With r2SCAN, we obtain for an In atom (with a share of the trapped electrons; neighbours O at 2.10, 2.18 and 2.20 Å; nearest metal Zn at 2.66 Å; 2.08 Å from the defect) at an O vacancy (charge 0; the missing O was bonded to 2 Ga and 1 Zn; nearest metals In at 2.1 Å, Zn at 2.1 Å, Ga at 2.2 Å, Ga at 2.9 Å and In at 3.2 Å) in a-InGaZnO4 (remark: not checked against measurements; a learned potential made the glass; with the core hole its sign may differ) an In 1s binding energy shift in the initial-state approximation, relative to the In mean in the pristine film of -0.06 eV and an initial-state In 1s core-level binding energy shift relative to the same atom in the defect-free structure of -0.45 eV.